First-principles data

We ran r2SCAN meta-GGA on the (110) monoclinic La6Co2N surface [C2/m, no. 12] (film thickness 14.9 Å) and found that its work function is 2.53 eV.
We ran MACE-MPA-0 (machine-learned potential) on the point defect Se_{N} (site 1 of 4) in monoclinic Sr2TaN3 [C2/c, no. 15] (1 in every 12 substituted) and found that its substitution energy is 0.67 eV.
When I substituting for Br in a sheet of NbS2Br2 (1 in 12) is calculated with HSE06 hybrid DFT, the substitution energy is 0.51 eV.
When the point defect Cu_{Co} (next to 6 Co, 2 Ge and 3 Si) in trigonal Co7Ge3Si [P3m1, no. 156] (1 in every 21 substituted) is calculated with GGA-PBEsol, the density of states within about 0.4 eV of the Fermi level is 1.082 states/eV per atom, the spin polarisation near the Fermi level is -25.17 % and the largest spin moment on one atom is 0.996 μB.
When tetragonal Ru2Co2CuAl5 [P4/mmm, no. 123] is calculated with r2SCAN meta-GGA, the lattice constant a is 2.959 Å and the lattice constant c is 14.24 Å.
We ran BLYP on the (100) monoclinic Ir2Co surface [C2/m, no. 12] (film thickness 9.3 Å) (remark: doubtful: it includes the strain energy of another functional's geometry) and found that its surface energy is 2.22 J/m2.
We ran PET-OMat-S (machine-learned potential) on orthorhombic Ba4Cu4Co2O4SeS3 [Amm2, no. 38] (remark: doubtful: it relaxed to a cell whose proportions differ from the given one's by over 8%) and found that its volume is 18.0 Å³/atom.
When orthorhombic Mn3FePdNi5 [Pmm2, no. 25] is calculated with SevenNet-l3i5 (machine-learned potential) (remark: doubtful: it relaxed to a cell whose proportions differ from the given one's by over 8%), the shear modulus (Hill average) is 51.21 GPa, the Young's modulus (Hill average) is 138.0 GPa, the highest zone-centre vibration of the computed cell is 283.2 cm⁻¹, the energy of mixing from Fe4PdNi5 and Mn4PdNi5 in the Pmmm structure is 18.44 meV/atom, the Poisson's ratio (Hill average) is 0.347 and the longitudinal speed of sound in a polycrystal is 5.010 km/s.
When the neutral point defect V_{Ga} in cubic YGa3 [Pm-3m, no. 221] (yttrium-rich, 32 atoms/cell) is calculated with GGA-PBEsol, the formation energy is 0.47 eV.
When the (10-10) trigonal NbWMn4 surface [P-3m1, no. 164] (film thickness 8.1 Å) is calculated with GGA-PBEsol, the mean distance to the nearest neighbour is 2.406 Å, the distance between the film's outermost nuclei is 7.264 Å and the shortest distance between two atoms is 2.190 Å.
When a neutral Pd-on-Ca antisite (10-fold site) in Ca3Pd2 [R-3] (30-atom cell) is calculated with HSE06 hybrid DFT, the density of states within about 0.4 eV of the Fermi level is 0.363 states/eV per atom.
When monoclinic Pb4TeSe3 [C2/m, no. 12] is calculated with PET-OMAD-S (machine-learned potential) (remark: doubtful: the cell and its end members may not have kept one structure), the energy of mixing from PbTe and PbSe in the Cmcm structure is 11.79 meV/atom.